Compound, Symmetry, System, Method, Remark, Formation energy [eV]
Co5RhTi2, I4/mmm, "neutral cobalt-on-titanium antisite defect, 32-atom simulation cell, with respect to the elemental phases", N12, doubtful: it includes the strain energy of another functional's geometry, 2.11